Calculations on rhombohedral ZnInAsSe (space group R3m, no. 160) with PBEsol+D3 yield a bulk modulus of 64 GPa.
With PET-MAD-S 1.6 (machine-learned potential), we obtain for tetragonal Ba2AgCu (space group P4/mmm, no. 123) a bulk modulus of 31 GPa.
Calculations on NbMnFeSn (space group F-43m) with PET-OMat-S (machine-learned potential) yield a bulk modulus of 198 GPa.
Calculations on orthorhombic CoPt3Si8 (space group Cmmm, no. 65) with hybrid DFT (HSE06) yield a bulk modulus of 178 GPa.
Calculations on Si2Te3S (space group C2) with DFT (PBEsol) yield a bulk modulus of 18 GPa.
With vdW-DF2, we obtain for hexagonal HfWS2Te2 (space group P-6m2, no. 187) a bulk modulus of 34 GPa.
With DFT (PBEsol), we obtain for rhombohedral CsKLiP (space group R3m, no. 160) a bulk modulus of 6 GPa.
With PET-OMAD-S (machine-learned potential), we obtain for monoclinic Ti4AlSn (space group C2/m, no. 12) a bulk modulus of 112 GPa.
Calculations on tetragonal Mg3Sc2Rh (space group P4/mmm, no. 123) with MACE-MPA-0 (machine-learned potential) yield a bulk modulus of 52 GPa.
With hybrid DFT (HSE06), we obtain for tetragonal MoNi2Zn (space group P4/mmm, no. 123) a bulk modulus of 201 GPa.
With Stillinger-Weber (force field), we obtain for monoclinic CdHgZn2Te3Se (space group Cm, no. 8) a bulk modulus of 53 GPa.
Calculations on trigonal TiSnTaSe6 (space group P3m1, no. 156) with HSE06+D3(BJ) yield a bulk modulus of 49 GPa.
With DFT (PBEsol), we obtain for trigonal In6P3AsSb2 (space group P3m1, no. 156) a bulk modulus of 54 GPa.
With hybrid DFT (HSE06), we obtain for orthorhombic Sr3Zn4 (space group Immm, no. 71) a bulk modulus of 26 GPa.
With DFT (PBEsol), we obtain for Ru2AuAl3 (space group Cmmm) a bulk modulus of 198 GPa.
With PET-OMAD-S (machine-learned potential), we obtain for rhombohedral CuSiAsS (space group R3m, no. 160) a bulk modulus of 82 GPa.